First-principles data

Task: estimate the PET-MAD-S 1.6 (machine-learned potential) result for Cd5HgS3Te3 (P3m1).
Answer: average volume per atom 30 A^3/atom